First-principles data

| Formula | Symmetry | Case | Theory | Remark | Result |
|---|---|---|---|---|---|
| AgCoO2 | R-3m | +1.5% uniaxial strain along [0001] | DFT-PBE | without LO-TO splitting | highest zone-center phonon frequency 598 cm-1 |
| ordered CdSe<sub>0.25</sub>Te<sub>0.75</sub> | #156 | (0001) in-plane biaxial strain of -2% | PET-OMAD-S (machine-learned potential) | - | volume 32 Å³/atom |
| inverse perovskite PbBa<sub>3</sub>O | #221 | - | MACE-MPA-0 (machine-learned potential) | - | formation energy -1.4 eV/atom |
| NbW<sub>3</sub>S<sub>4</sub>Te<sub>4</sub> | #156 | (0001) in-plane biaxial strain of -1.2% | r²SCAN+D3(BJ) | - | strain normal to the (0001) plane 0.489 % |
| GeSi<sub>3</sub>C<sub>3</sub>Sn | #8 | ε_[100] = +1%, uniaxial | PET-MAD-S 1.6+D3(BJ) (machine-learned potential) | - | energy relative to the unstrained cell 1.055 meV/atom; uniaxial stress, positive in tension 2.521 GPa |
| ordered Mg<sub>0.5</sub>Zn<sub>0.5</sub>Si<sub>0.5</sub>Ge<sub>0.5</sub>O<sub>3</sub> | #146 | +1% [0001] uniaxial strain, lateral dimensions fixed | DFT-PBE | - | mean distance to the nearest neighbour 1.868 Å; shortest distance from Ge to its first shell of neighbours 1.883 Å; longest distance from Ge to its first shell of neighbours 1.973 Å |
| LuY<sub>3</sub>O<sub>6</sub> | #8 | - | DFT-PBE | - | lattice constant a 13.30 Å; lattice constant b 3.649 Å; lattice constant c 6.303 Å; density 6.618 g/cm³; mean distance to the nearest neighbour 2.249 Å; β of the conventional cell 118.1 ° |
| gallium(II) sulfide | #166 | ε_[1-100] = -3%, uniaxial | rev-vdW-DF2 | doubtful: it includes the strain energy of another functional's geometry | energy relative to the unstrained cell 5.958 meV/atom |